K$_3$La$_2$ScSe$_6$ (C2/m); r2SCAN+rVV10; distance between the nearest scandium and selenium atoms: 2.78 Å; distance between the nearest lanthanum and selenium atoms: 3.00 Å; distance between the nearest potassium and selenium atoms: 3.24 Å
KBiCu$_2$S$_3$ (P$\bar{1}$); hybrid DFT (HSE06); calculated E$_g$^dir: 1.44 eV; calculated energy gap including spin-orbit interaction: 1.26 eV; calculated lowest direct bandgap including spin-orbit interaction: 1.26 eV